DFT results

compound & space group & case & method & remark & result \\
\hline
gallium nitride & - & Sc$_{Ga}$–v$_{Ga}$, charge -2, spin 1/2, about C1 symmetry, nucleus: Sc with 4 N at 1.94 to 2.17 Å, part of the defect, 4.59 Å from the atom with the most spin & PBEsol on HSE06 geometries & not checked against measurements; the sign means little, as η is near 1 & scandium-45 quadrupole coupling constant (QCC) 25.6 MHz \\
magnesium oxide & - & Sc$_{Mg}$–H$_{i}$, charge +1, spin 1/2, about C3v symmetry, nucleus: Sc with 1 H at 1.93 Å and 6 O at 2.11 to 2.13 Å, part of the defect, 1.93 Å from the atom with the most spin & DD-PBE0 on HSE06 geometries & not checked against measurements; this charge is never the stable one & scandium-45 quadrupole coupling constant (QCC) 3.73 MHz \\
sinoite (disilicon dinitride oxide) & - & Sc$_{Si}$, charge 0, spin 1/2, about C1 symmetry, nucleus: Sc with 1 O at 1.87 Å and 4 N at 1.98 to 2.86 Å, part of the defect, 2.19 Å from the atom with the most spin & HSE06 & not checked against measurements & scandium-45 quadrupole coupling constant (QCC) -53.3 MHz; nuclear quadrupole coupling asymmetry η 0.74 \\
4H-silicon carbide & P6$_{3}$mc, hexagonal & Mg$_{Si}$–Sc$_{Si}$, 4H polytype, charge 0, spin 3/2, on the hexagonal site of Si and the quasi-cubic site of Si, about Cs symmetry, nucleus: Sc with 4 C at 2.10 to 2.15 Å, part of the defect, 2.1 Å from the atom with the most spin & DD-PBE0 on HSE06 geometries & not checked against measurements; the ground state is unsure & scandium-45 quadrupole coupling constant (QCC) 9.33 MHz \\